{"formula": "TiRuAgAl", "sg": "#119", "case": "(1 0 0) facet, 7.5 Å thick layer", "xc": "HSEsol", "remark": "doubtful: it includes the strain energy of another functional's geometry", "E_surf [J/m^2]": 1.73}
{"formula": "SrSbO2Cl", "sg": "P21/m", "case": "(010) surface, 8.3 Å film", "xc": "DFT-LDA", "remark": "doubtful: it includes the strain energy of another functional's geometry", "E_surf [J/m^2]": 0.54}
{"formula": "BaCaGe", "sg": "#62", "case": "(1 0 0) facet, 4.2 Å thick layer", "xc": "r2SCAN+SOC", "remark": "doubtful: it includes the strain energy of another functional's geometry", "E_surf [J/m^2]": 0.54}
{"formula": "Sr2Ti2Bi2OF2", "sg": "I4/mmm", "case": "(100) surface, 6.1 Å film", "xc": "DFT-LDA", "E_surf [J/m^2]": 1.16}
{"formula": "Sr2Zn3As2O2", "sg": "I4/mmm", "case": "(100) surface, 8.1 Å film", "xc": "vdW-DF-C09", "remark": "doubtful: it includes the strain energy of another functional's geometry", "E_surf [J/m^2]": 1.23}
{"formula": "La2AlSi", "sg": "#26", "case": "(0 1 0) facet, 18.2 Å thick layer", "xc": "HSE", "remark": "doubtful: it includes the strain energy of another functional's geometry", "E_surf [J/m^2]": 1.15}
{"formula": "Pd5Se", "sg": "C2/m", "case": "(100) surface, 11.5 Å film", "xc": "OFR2", "remark": "doubtful: it includes the strain energy of another functional's geometry", "E_surf [J/m^2]": 1.19}
{"formula": "cobalt monogermanide (CoGe)", "sg": "#62", "case": "(1 0 0) facet, 10.7 Å thick layer", "xc": "r²SCAN", "remark": "doubtful: the reference from which the result counts may be unsound", "E_surf [J/m^2]": 1.87}
{"formula": "Ir3Ni", "sg": "Pmmm", "case": "(110) surface, 6.5 Å film", "xc": "DFT-LDA", "remark": "doubtful: it includes the strain energy of another functional's geometry", "E_surf [J/m^2]": 3.21}
{"formula": "Cs2GeCl5Br", "sg": "I4mm", "case": "(100) surface, 14.7 Å film", "xc": "HISS", "remark": "doubtful: it includes the strain energy of another functional's geometry", "E_surf [J/m^2]": 0.10}
{"formula": "CaYPt2", "sg": "#123", "case": "(1 1 0) facet, 9.8 Å thick layer", "xc": "GGA-PBEsol", "E_surf [J/m^2]": 1.04}
{"formula": "Pt3Ag5", "sg": "#123", "case": "(1 1 0) facet, 9.9 Å thick layer", "xc": "EAM (force field)", "E_surf [J/m^2]": 1.40}
{"formula": "NiAl2", "sg": "#12", "case": "(1 0 0) facet, 19.2 Å thick layer", "xc": "r²SCAN", "E_surf [J/m^2]": 1.15}
{"formula": "Sc3Se2S", "sg": "#71", "case": "(0 0 1) facet, 17.1 Å thick layer", "xc": "HSE", "remark": "doubtful: it includes the strain energy of another functional's geometry", "E_surf [J/m^2]": 0.67}
{"formula": "Ti2Nb2C3N", "sg": "#166", "case": "(11-20) facet, 7.7 Å thick layer", "xc": "r²SCAN", "E_surf [J/m^2]": 3.26}
{"formula": "BaPdNiGa", "sg": "#160", "case": "(11-20) facet, 6.4 Å thick layer", "xc": "HSE", "remark": "doubtful: it includes the strain energy of another functional's geometry", "E_surf [J/m^2]": 0.85}
{"formula": "K2HgTe2", "sg": "C2/m", "case": "(010) surface, 3.5 Å film", "xc": "HSE", "E_surf [J/m^2]": 0.12}
{"formula": "Mg2NiO3", "sg": "#164", "case": "(11-20) facet, 6.0 Å thick layer", "xc": "HSE", "E_surf [J/m^2]": 2.22}
{"formula": "ThCuPO", "sg": "P4/nmm", "case": "(101) surface, 10.5 Å film", "xc": "GGA-PBEsol", "E_surf [J/m^2]": 1.45}
{"formula": "RbLiCl2", "sg": "Cmcm", "case": "(100) surface, 8.2 Å film", "xc": "r2SCAN+D4+SOC", "remark": "doubtful: it includes the strain energy of another functional's geometry", "E_surf [J/m^2]": 0.26}
{"formula": "V3W3Mo", "sg": "#2", "case": "(0 0 1) facet, 12.1 Å thick layer", "xc": "HSE", "remark": "doubtful: it includes the strain energy of another functional's geometry", "E_surf [J/m^2]": 3.84}
{"formula": "Mg2RuH6", "sg": "Fm-3m", "case": "(111) surface, 7.6 Å film", "xc": "GGA-PBEsol", "E_surf [J/m^2]": 0.56}
{"formula": "RhIn4", "sg": "#123", "case": "(0 0 1) facet, 12.0 Å thick layer", "xc": "r2SCAN+rVV10", "remark": "doubtful: it includes the strain energy of another functional's geometry", "E_surf [J/m^2]": 0.77}
{"formula": "La3Zn2Ga", "sg": "Cmmm", "case": "(100) surface, 7.8 Å film", "xc": "GGA-PBEsol", "E_surf [J/m^2]": 0.90}
{"formula": "YPdBi2", "sg": "P4/nmm", "case": "(101) surface, 8.2 Å film", "xc": "r²SCAN", "E_surf [J/m^2]": 0.69}
{"formula": "SrCaF2", "sg": "#166", "case": "(11-20) facet, 12.3 Å thick layer", "xc": "HSE", "remark": "doubtful: it includes the strain energy of another functional's geometry", "E_surf [J/m^2]": 0.44}
{"formula": "ZrTiSi4", "sg": "#51", "case": "(1 0 0) facet, 5.4 Å thick layer", "xc": "PET-OMat-S (machine-learned potential)", "E_surf [J/m^2]": 1.64}
{"formula": "Hf5Ru4Co", "sg": "P4/mmm", "case": "(110) surface, 9.1 Å film", "xc": "r2SCAN+rVV10", "E_surf [J/m^2]": 2.65}
{"formula": "Ta3Mo3C4", "sg": "#99", "case": "(1 1 0) facet, 4.4 Å thick layer", "xc": "GGA-PBEsol", "E_surf [J/m^2]": 1.99}
{"formula": "PdNi2Al3", "sg": "#123", "case": "(1 0 1) facet, 11.1 Å thick layer", "xc": "r2SCAN-L", "remark": "doubtful: it includes the strain energy of another functional's geometry", "E_surf [J/m^2]": 1.96}
{"formula": "CoPt6Ni5", "sg": "#65", "case": "(0 1 0) facet, 17.1 Å thick layer", "xc": "GGA-PBEsol", "E_surf [J/m^2]": 2.41}
{"formula": "CuBO2", "sg": "#122", "case": "(1 1 0) facet, 9.1 Å thick layer", "xc": "DFT-LDA", "remark": "doubtful: it includes the strain energy of another functional's geometry", "E_surf [J/m^2]": 0.94}